compound & space group & case & functional & V/N [Å^3/atom] \\
\hline
V$_3$TaC & Pnma, No. 62 & - & r2SCAN & 12 \\
SnPdIrHf$_2$As & R3m, No. 160 & - & r2SCAN & 20 \\
Pd$_2$NiTe$_3$Se$_3$ & P31m, No. 157 & - & r2SCAN+rVV10 & 21 \\
Ca4Sc7HfZr4AsS23 & P1 & - & r2SCAN+rVV10 & 23 \\
Y7Cu16BeO32 & P1 & - & HSE06 & 11 \\
LuAgS2 & Pnma & - & HSE06 & 22 \\
Ti$_3$HfN$_4$ & Pm$\bar{3}$m, No. 221 & - & r2SCAN & 10 \\
NaAc2O2 & I4/mmm & - & r2SCAN+rVV10 & 32 \\
Nb$_2$Ta$_3$Ti$_2$S$_2$ & I4/mmm, No. 139 & - & r2SCAN & 17 \\
VO2(OH)·H2O & Pc & - & r2SCAN+D4 & 8 \\
cadmium indium selenide & P$\bar{4}$2m, No. 111 & - & r2SCAN+rVV10 & 29 \\
Ac$_2$TeSe & Fd$\bar{3}$m, No. 227 & - & r2SCAN+rVV10 & 34 \\
ZnLa$_2$O$_4$ & P4$_2$/ncm, No. 138 & - & HSE06 & 14 \\
ilmenite-type CaPbO3 & R-3 & - & r2SCAN & 14 \\
TiGdRbO$_4$ & P$\bar{4}$2$_1$m, No. 113 & - & r2SCAN & 14 \\
Tb$_2$BaO$_4$ & C2/m, No. 12 & no spin & r2SCAN & 16 \\